DFT results

Crystal, Case, Functional, Remark, "Infrared intensity (per cell, field normal to the surface) [km/mol]"
α-cristobalite SiO2(101) with 4.9 single silanols per nm², "band of the bend of OH bonded to Al and Si (one mode per cell) at the reacting site before the step Al-O-H* + Hf(NMe2)4 → Al-O-Hf(NMe2)3* + HNMe2 (earlier: AlMe3 monomer binds at O-H and loses Me as CH4, then H2O replaces the grafted group's Me with OH, releasing CH4 (twice)), 1.6 nm² cell", rev-vdW-DF2, not checked against measurements, 120
β-Si3N4(0001) with surface densities of 6.0 nm⁻² for NH2 and 6.0 nm⁻² for NH, "band of the rock of NH2 bonded to Si (one mode per cell) at the reacting site after the step N-H* + SiMe3Cl → N-SiMe2Cl* + CH4, lateral cell size 1.5 nm²", rev-vdW-DF2, not checked against measurements; the product may have lower forms, 8.8